At the r²SCAN (VASP, relaxed, arrangements: 3, test path: True) level, B migration along the Si¹⁺–Si¹⁺–O path at the Si(110)/SiO2 interface under -1.2% strain (model A, entry 30, Si–Si bond length 2.36 Å, Si–O–Si bond angle 143°) shows a migration barrier of 1.01 eV.

At the HSE06 (VASP, on relaxed structures, arrangements: 3, test path: True) level, Si hopping along Si¹⁺-Ge(for Si¹⁺)-O at a Si(111)/SiO2 interface, model A (entry 16: Si-Si 2.30 Å, Si-O-Si 135°) shows a migration barrier of 2.41 eV.